DFT results

r2SCAN gives Zr3GeN (space group Cmcm) an electron–phonon coupling constant λ of 0.37, a percentage of the electron-phonon coupling constant λ from the three lowest branches of 13 %, a Tc of 0.21 K, a superconducting critical temperature Tc (anisotropic calculation) of 0.24 K, a critical temperature Tc estimated with McMillan's equation of 0.23 K and an Allen-Dynes superconducting critical temperature of 0.24 K.
PBEsol gives Mg2Ru5B4 (space group Pbam) an electron–phonon coupling constant λ of 0.29, a percentage of the electron-phonon coupling constant λ from the three lowest branches of 17 %, a Tc of 0.00 K, a superconducting critical temperature Tc (anisotropic calculation) of 0.25 K, an electronic specific heat coefficient γ including electron-phonon enhancement of 13 mJ/(K² mol of formula units) and a total density of states at EF (spin up + spin down) of 0.40 per eV per atom.